First-principles data

Calculations on Ca$_{3}$TeO$_{4}$Br$_{2}$ [Amm2] with r2SCAN yield an E$_{form}$ of -2.46 eV atom⁻¹.

Calculations on Rb$_{3}$Li$_{2}$PbCl$_{9}$ [P$\bar{3}$m1] with r2SCAN+rVV10 yield an E$_{form}$ of -1.82 eV atom⁻¹.

With r2SCAN+rVV10, we obtain for C$_{24}$H$_{26}$N$_{4}$O$_{14}$Zn [P$\bar{1}$] an E$_{form}$ of -0.36 eV atom⁻¹.

Calculations on LaGdPd$_{2}$P$_{2}$O$_{2}$ [P4mm] with r2SCAN yield an E$_{form}$ of -2.05 eV atom⁻¹.